Compound  Space group  System  Theory  Remark  Result
TiNbWAl  P4mm, no. 99  -  DFT-LDA  -  calculated Eg 0.0 eV
MgCdSSe  Cm, no. 8  beryllium-for-magnesium substitution (next to 1 S and 3 Se), 1-in-8 replacement  BEEF-vdW  doubtful: it includes the strain energy of another functional's geometry  substitution energy E_sub 1.3 eV
Be2BO3F  R-3c, no. 167  tin-for-boron substitution, 1-in-6 replacement  DFT-LDA  -  total spin moment per cell 1 μ_B; largest on-site spin moment 0.272 μ_B
Ca2PdAl3  P63/mmc, no. 194  (10-10) face, d_slab = 4.8 Å  HSE06 hybrid DFT  -  calculated Eg 0.0 eV